DFT results

According to PET-OMAD-S+D3(BJ) (machine-learned potential), the (010) surface of Be2CdSe3 (Fdd2) (17.4 Å film) has a surface energy γ of 0.72 J/m2.
According to GGA-PBEsol, orthorhombic Zr6IrCu5(010) surface (Cmmm) (6.8 Å thick film) (remark: doubtful: the cells may differ in a second way, such as a distortion that only some of them made, so their differences needn't come from the stated change) has a surface energy γ of 1.87 J/m2.
At the HSE06 hybrid DFT level, tetragonal Sc5ZrAu4(101) surface (P4/mmm) (9.8 Å thick film) (remark: doubtful: it includes the strain energy of another functional's geometry) shows a surface energy γ of 1.54 J/m2.
At the GGA-PBEsol level, rhombohedral PdAu12In6(0001) surface (R-3) (8.0 Å thick film) shows a surface energy γ of 0.63 J/m2.
At the GGA-PBEsol level, the (100) surface of Co2PtNi3Al6 (P2/m) (6.1 Å film) shows a surface energy γ of 1.95 J/m2.
According to SOGGA, tetragonal HfZrNb2Sn2(100) surface (I4mm) (4.0 Å thick film) (remark: doubtful: it includes the strain energy of another functional's geometry) has a surface energy γ of 2.16 J/m2.
At the r²SCAN+SOC level, tetragonal LaSc2Al3(110) surface (P4/mmm) (9.8 Å thick film) shows a surface energy γ of 1.08 J/m2.
At the TM level, tetragonal Fe2TlSe2(100) surface (I4/mmm) (3.6 Å thick film) (remark: doubtful: it includes the strain energy of another functional's geometry) shows a surface energy γ of 0.77 J/m2.